| Compound | System | Method | Eckart tunneling factor at the highest transition state (100 °C) | Eckart tunneling factor at the highest transition state (200 °C) | Eckart tunneling factor at the highest transition state (300 °C) | Eckart tunneling factor at the highest transition state (400 °C) |
|---|---|---|---|---|---|---|
| the gas-phase oxidative addition Ir(Me-amd)(CO)2 + HI → IrH(Me-amd)I(CO)2 | Me-amd: N,N'-dimethylacetamidinate | ωB97M-V//ωB97X-D3(BJ) | 1 | 1 | 1 | 1 |
| the gas-phase protolysis Ru(Me-amd)2(CO)2 + CH3OH → Ru(Me-amd)(CH3O)(CO)2 + HMe-amd | HMe-amd: N,N'-dimethylacetamidine, Me-amd: N,N'-dimethylacetamidinate | ωB97M-V//ωB97X-D3(BJ) | 1 | 1 | 1 | 1 |